compound	symmetry	case	theory	surface formation energy [J m-2]
tetragonal Nb$_3$P	I$\bar{4}$, no. 82	(100) surface plane	r2SCAN	2.40
monoclinic ScGa$_3$N$_4$	Cm, no. 8	(10$\bar{1}$) surface plane	r2SCAN	1.66
tetragonal Hf$_4$NbC$_4$	I4/m, no. 87	(001) surface plane	r2SCAN	1.87
hexagonal Lu$_6$RhBi$_2$	P$\bar{6}$2m, no. 189	(11$\bar{2}$0) surface plane	r2SCAN	0.96